Simulation summary

crystal	symmetry	system	theory	remark	out-of-plane strain ε_⊥ for the (001) orientation [%]
WMoCuAl5	P4/mmm, no. 123	-1.6% biaxial strain in the (001) plane	DFT-PBE	doubtful	0.662
FeCl2	P42/mnm	-1.6% biaxial strain in the (001) plane	DFT-PBE	not the ground state	1.454
HfZr3O8	P-4m2	-1.5% biaxial strain in the (001) plane	DFT-PBEsol	-	0.699
yttrium nickel borocarbide	I4/mmm, no. 139	+2% biaxial strain in the (001) plane	DFT-PBE	-	-2.256
Si2CGe	P-4m2, no. 115	-2% biaxial strain in the (001) plane	DFT-PBE	-	1.478
CsY2CAs	P4mm, no. 99	+1% biaxial strain in the (001) plane	DFT-PBE	-	-0.599
WCrO6	P4/mmm, no. 123	-2% biaxial strain in the (001) plane	DFT-r2SCAN	-	0.442
Ba2ZrSnO6	P4/mmm, no. 123	+1% biaxial strain in the (001) plane	DFT-PBEsol	-	-0.545
YFe2Si2	I4/mmm, no. 139	+2% biaxial strain in the (001) plane	DFT-PBEsol	-	-1.824
ordered Si0.5Ge0.25Sn0.25	P-4m2, no. 115	-1.5% biaxial strain in the (001) plane	DFT-PBE	-	1.149
ordered Mg0.5Zn0.5F2	P-42_1m, no. 113	+3% biaxial strain in the (001) plane	DFT-PBE	-	-2.086
ZrTaCu2	P4mm, no. 99	+1% biaxial strain in the (001) plane	DFT-PBEsol	-	-1.623
Sc5N4P	I4/m	+1.5% biaxial strain in the (001) plane	DFT-PBE	-	-0.753
HfTi2N3	I4/mmm, no. 139	+0.75% biaxial strain in the (001) plane	DFT-PBE	-	-0.318
TiNb3Co4	P4/mmm, no. 123	-1% biaxial strain in the (001) plane	DFT-PBE	-	1.160
Fe2Co3Ni3	P4mm	+3% biaxial strain in the (001) plane	DFT-PBEsol	-	-3.661
anatase-type tin(IV) oxide	I4_1/amd, no. 141	-1.2% biaxial strain in the (001) plane	DFT-PBEsol	-	1.449
rutile-type zirconium(IV) oxide	P4_2/mnm, no. 136	-1% biaxial strain in the (001) plane	DFT-PBEsol	-	0.678
DyCeFe2Si2	P4mm, no. 99	+1% biaxial strain in the (001) plane	DFT-PBEsol	-	-0.700
Pt5InP	P4/mmm, no. 123	-1.5% biaxial strain in the (001) plane	DFT-PBEsol	-	1.434
ordered CuIn0.5Ga0.5Se2	I-4, no. 82	-1% biaxial strain in the (001) plane	DFT-PBE	-	1.266
GeSiN2O	Cm, no. 8	-1.2% biaxial strain in the (001) plane	DFT-PBEsol	-	0.660
Pb2ZrTaO6	P4/mmm, no. 123	-2.25% biaxial strain in the (001) plane	DFT-r2SCAN	-	1.540
L10 NiFe	P4/mmm, no. 123	-0.5% biaxial strain in the (001) plane	DFT-PBE	-	0.491